Computed values

HISS gives near-interfacial V_O in an amorphous ZrO2/Al2O3 bilayer, both layers amorphous (3.0 Å into the amorphous Al2O3 from interface 1, at a site bonded to 3 Al) (remark: one site in one model; a metastable level in HSE06; the glass itself may hold the carrier; not converged with the cell's size; a lower structure may be missing; the same calculation in HSE06 missed its lab check) a defect level (+2/+1) above EV of a-ZrO2 of 5.46 eV.
HSE06 predicts that near-interfacial V_O in an amorphous ZrO2/SiO2 bilayer, both layers amorphous (5.6 Å into the amorphous ZrO2 from interface 1, at a site bonded to 3 Zr) (remark: one site in one model; the glass itself may hold the carrier; this method missed its lab check) has a defect level (+1/0) above EV of a-ZrO2 of 4.46 eV, a trap depth below the conduction band of amorphous ZrO2, +1/0 transition of 0.60 eV, a defect level (+1/0) above EV of a-SiO2 of 5.15 eV and a trap depth below the conduction band of amorphous SiO2, +1/0 transition of 2.33 eV.